Calculated properties

Within r2SCAN, the 151Eu Mössbauer spectrum of EuPdCuP2 [I-4m2] is found to have a chemical isomer shift of europium with respect to EuF3 of -9.1 mm/s, a Eu Mössbauer quadrupole coupling constant e²qQ of -2.21 mm/s, a Eu-site V_zz of -1.76 ×10²¹ V/m² and a Eu quadrupolar asymmetry parameter η_Q of 0.00. Within r²SCAN+rVV10, 151Eu Mössbauer spectroscopy of EuFrSiS4 [P212121, No. 19] is found to have a chemical isomer shift of europium with respect to EuF3 of -3.1 mm/s. Within r2SCAN, 151Eu Mössbauer spectroscopy of Rb3EuB2O6 [Pnnm, No. 58] is found to have a chemical isomer shift of europium with respect to EuF3 of 0.3 mm/s. The 151Eu Mössbauer spectrum of EuTiO3 [Pm-3m] was studied in r2SCAN, where its chemical isomer shift of europium with respect to EuF3 equals -11.7 mm/s and its Eu Mössbauer quadrupole coupling constant e²qQ equals 0.00 mm/s. 151Eu Mössbauer spectroscopy of C12H12Eu2O16 [P-1, No. 2] was studied in r²SCAN+rVV10, where its chemical isomer shift of europium with respect to EuF3 equals 1.2 mm/s. 151Eu Mössbauer spectroscopy of BaEuO2H2Cl2 [P3m1, No. 156] was studied in r2SCAN, where its chemical isomer shift of europium with respect to EuF3 equals -14.0 mm/s, its Eu Mössbauer quadrupole coupling constant e²qQ equals 18.39 mm/s, its Eu-site V_zz equals 14.6 ×10²¹ V/m² and its Eu quadrupolar asymmetry parameter η_Q equals 0.00. 151Eu Mössbauer spectroscopy of Eu6TeO12 [R-3, No. 148] was studied in r2SCAN, where its chemical isomer shift of europium with respect to EuF3 equals 1.1 mm/s. 151Eu Mössbauer spectroscopy of AuYEuTe3 [Cmcm, No. 63] was studied in r²SCAN+rVV10, where its chemical isomer shift of europium with respect to EuF3 equals -13.2 mm/s, its Eu Mössbauer quadrupole coupling constant e²qQ equals -5.92 mm/s, its Eu-site V_zz equals -4.71 ×10²¹ V/m² and its Eu quadrupolar asymmetry parameter η_Q equals 0.13. Within r2SCAN, 151Eu Mössbauer spectroscopy of Cu4EuCeSi4 [P4/mmm, No. 123] is found to have a chemical isomer shift of europium with respect to EuF3 of -7.1 mm/s, a Eu Mössbauer quadrupole coupling constant e²qQ of 2.60 mm/s, a Eu-site V_zz of 2.07 ×10²¹ V/m² and a Eu quadrupolar asymmetry parameter η_Q of 0.00. Within r2SCAN, the 151Eu Mössbauer spectrum of Cs2EuF6 [P-3m1] is found to have a chemical isomer shift of europium with respect to EuF3 of 10.4 mm/s. Within r2SCAN, 151Eu Mössbauer spectroscopy of Tl2YEu [P4/mmm, No. 123] is found to have a chemical isomer shift of europium with respect to EuF3 of -9.2 mm/s, a Eu Mössbauer quadrupole coupling constant e²qQ of -4.82 mm/s, a Eu-site V_zz of -3.83 ×10²¹ V/m² and a Eu quadrupolar asymmetry parameter η_Q of 0.00. The 151Eu Mössbauer spectrum of LiEuBr4 [I41/a] was studied in r²SCAN+rVV10, where its chemical isomer shift of europium with respect to EuF3 equals -4.3 mm/s. 151Eu Mössbauer spectroscopy of V4EuCa3O12 [Pm, No. 6] was studied in r2SCAN, where its chemical isomer shift of europium with respect to EuF3 equals -5.2 mm/s. Within r2SCAN, the 151Eu Mössbauer spectrum of EuMg2Al2N4 [Cm] is found to have a chemical isomer shift of europium with respect to EuF3 of -11.2 mm/s, a Eu Mössbauer quadrupole coupling constant e²qQ of -4.64 mm/s, a Eu-site V_zz of -3.69 ×10²¹ V/m² and a Eu quadrupolar asymmetry parameter η_Q of 0.88. Within r²SCAN+rVV10, 151Eu Mössbauer spectroscopy of EuPb3I8 [R-3m, No. 166] is found to have a chemical isomer shift of europium with respect to EuF3 of -13.1 mm/s, a Eu Mössbauer quadrupole coupling constant e²qQ of 0.62 mm/s, a Eu-site V_zz of 0.49 ×10²¹ V/m² and a Eu quadrupolar asymmetry parameter η_Q of 0.00. Within r2SCAN, 151Eu Mössbauer spectroscopy of Ag5MgEu [I-4m2, No. 119] is found to have a chemical isomer shift of europium with respect to EuF3 of -8.6 mm/s, a Eu Mössbauer quadrupole coupling constant e²qQ of -2.36 mm/s, a Eu-site V_zz of -1.88 ×10²¹ V/m² and a Eu quadrupolar asymmetry parameter η_Q of 0.00.